When a-Hf0.5Lu0.5O1.75 is calculated with r2SCAN with HSE06's shift (remark: a learned potential made the glass), the calculated Tauc gap is 5.40 eV and the refractive index at 633 nm is 2.012.